{"compound": "baddeleyite-type HfO2", "system": "molybdenum incorporated on the hafnium sublattice, 1 × 10²⁰ defects per cm³ in the +2 charge state, phonon-carrier scattering not included, axes chosen so that a < b < c", "method": "r2SCAN + T-matrix and Boltzmann transport", "remark": "this method missed its lab check on dopants that give free carriers; the defect's scattering is probably a little low; the host's anharmonic force constants fit less well than usual", "lattice thermal conductivity along the a axis at 300 K [W/(m K)]": 11.8, "lattice thermal conductivity along the b axis at 300 K [W/(m K)]": 13.0, "lattice thermal conductivity κL along c* at 300 K [W/(m K)]": 10.1}
{"compound": "4H-SiC", "space_group": "P6_3mc", "system": "beryllium incorporated on the carbon sublattice, polytype 4H, site C(k), defect charge +4, Be relaxed off-site (akin to interstitial + adjacent vacancy), defect density 1e20 cm^-3, scattering by free carriers excluded, direction-averaged", "method": "HSE06 (partly with r2SCAN force constants) + T-matrix and Boltzmann transport", "remark": "the same calculation in r2SCAN missed its lab check on dopants that give free carriers; from a small supercell, whose images affect the defect strongly", "lattice thermal conductivity κL at 300 K in the mass-only approximation for defect scattering [W/(m K)]": 469}
{"compound": "zinc-blende Ge0.5Si0.5", "space_group": "F-43m", "system": "lithium in an interstitial position, modeled as ordered, charge state q = +1, no phonon scattering by electrons or holes", "method": "HSE06 (partly with r2SCAN force constants) + T-matrix and Boltzmann transport", "remark": "the same calculation in r2SCAN missed its lab check on dopants that give free carriers; the real, disordered material conducts heat much less well", "lattice thermal conductivity κL (300 K, 1e17 defects/cm³) [W/(m K)]": 133, "300 K lattice thermal conductivity at a defect density of 1E18 cm-3 [W/(m K)]": 132, "lattice thermal conductivity κl (300 K, 1e19 defects/cm³) [W/(m K)]": 130, "phononic thermal conductivity at 300 K with 1 × 10²⁰ defects per cubic centimeter [W/(m K)]": 111, "phonon thermal conductivity at 300 K and a defect density of 1 × 10²¹ cm⁻³ [W/(m K)]": 68.2}
{"compound": "zinc-blende BP", "space_group": "F-43m", "system": "interstitial H, charge -1, no free-carrier scattering, 1e20 defects/cm³", "method": "PBEsol (partly with r2SCAN force constants) + T-matrix and Boltzmann transport", "remark": "the same calculation in r2SCAN missed its lab check on dopants that give free carriers; from a small supercell, whose images affect the defect strongly", "κ_lat at 300 K with boundary scattering (L = 20 nm) [W/(m K)]": 29.1, "κ_lat at 300 K with boundary scattering (L = 100 nm) [W/(m K)]": 74.2, "κ_lat at 300 K with boundary scattering (L = 1000 nm) [W/(m K)]": 167}
{"compound": "bixbyite In2O3", "space_group": "Ia-3", "system": "interstitial Fe, charge +3, 5 unpaired electrons, no free-carrier scattering", "method": "r2SCAN + T-matrix and Boltzmann transport", "remark": "this method missed its lab check on dopants that give free carriers; the defect's scattering is probably a little low; leaves out scattering by the defect's spin or reorientation", "lattice thermal conductivity κL (300 K, 1e17 defects/cm³) [W/(m K)]": 13.4, "300 K lattice thermal conductivity at a defect density of 1E18 cm-3 [W/(m K)]": 13.1, "lattice thermal conductivity κl (300 K, 1e19 defects/cm³) [W/(m K)]": 11.3, "phononic thermal conductivity at 300 K with 1 × 10²⁰ defects per cubic centimeter [W/(m K)]": 6.67}
{"compound": "C", "space_group": "Fd-3m", "system": "magnesium in an interstitial position, q = +2, defect density 1×10²⁰ cm⁻³, without phonon-carrier scattering", "method": "r2SCAN + T-matrix and Boltzmann transport", "remark": "this method missed its lab check on dopants that give free carriers", "κL (300 K, massless defect, IFC perturbation only) [W/(m K)]": 662}
{"compound": "cubic AlP", "method": "HSE06 (partly with r2SCAN force constants) + Boltzmann transport (3- and 4-phonon and isotope scattering)", "remark": "only informally compared with measurements", "κ_lat at 300 K with boundary scattering (L = 20 nm) [W/(m K)]": 14.3, "κ_lat at 300 K with boundary scattering (L = 100 nm) [W/(m K)]": 36.6, "κ_lat at 300 K with boundary scattering (L = 1000 nm) [W/(m K)]": 74.8}
{"compound": "ZnInGaO4", "space_group": "R3m", "system": "gold incorporated on the zinc sublattice, ordered approximant, 1e20 defects/cc, each with charge +1, excl. free-carrier scattering, directional avg.", "method": "PBEsol (partly with r2SCAN force constants) + T-matrix and Boltzmann transport", "remark": "the same calculation in r2SCAN missed its lab check on dopants that give free carriers; the real, disordered material conducts heat much less well", "lattice thermal conductivity κL at 300 K in the mass-only approximation for defect scattering [W/(m K)]": 17.8}
{"compound": "wurtzite GaN", "space_group": "P63mc", "system": "K on Ga's site, charge -2, no free-carrier scattering, 1e20 defects/cm³, averaged over directions", "method": "HSE06 (partly with r2SCAN force constants) + T-matrix and Boltzmann transport", "remark": "the same calculation in r2SCAN missed its lab check on dopants that give free carriers; the defect's scattering is probably a little low", "κL (300 K, defect IFC perturbation only) [W/(m K)]": 90.9}
{"compound": "wurtzite AlN", "system": "tin incorporated on the aluminum sublattice, q = +1, defect density 1×10²⁰ cm⁻³, without phonon-carrier scattering", "method": "PBEsol (partly with r2SCAN force constants) + T-matrix and Boltzmann transport", "remark": "the same calculation in r2SCAN missed its lab check on dopants that give free carriers; the defect's scattering is probably a little low", "300 K lattice thermal conductivity k⊥c [W/(m K)]": 125, "κph(300 K) along c [W/(m K)]": 126}
{"compound": "MgO", "space_group": "Fm-3m", "system": "germanium incorporated on the magnesium sublattice, q = +2, defect density 1×10²⁰ cm⁻³, without phonon-carrier scattering", "method": "r2SCAN + T-matrix and Boltzmann transport", "remark": "this method missed its lab check on dopants that give free carriers; the defect's scattering is probably a little low", "κ_lat at 300 K with boundary scattering (L = 20 nm) [W/(m K)]": 16.6, "κ_lat at 300 K with boundary scattering (L = 100 nm) [W/(m K)]": 25.7, "κ_lat at 300 K with boundary scattering (L = 1000 nm) [W/(m K)]": 34.3}
{"compound": "monoclinic Ga2O3", "system": "gold incorporated on the gallium sublattice, direction-averaged, octahedral Ga position, defect charge +2, N_defect = 1 x 10^20 cm^-3, carrier scattering of phonons omitted", "method": "r2SCAN + T-matrix and Boltzmann transport", "remark": "this method missed its lab check on dopants that give free carriers", "lattice thermal conductivity κL at 300 K in the mass-only approximation for defect scattering [W/(m K)]": 15.4}